Task: estimate the AM05 result for AlGaV<sub>2</sub>O<sub>8</sub> (space group Cm).
Answer: enthalpy of mixing ΔH<sub>mix</sub> from the C2/m end members AlVO<sub>4</sub> and GaVO<sub>4</sub> 5.034 meV atom⁻¹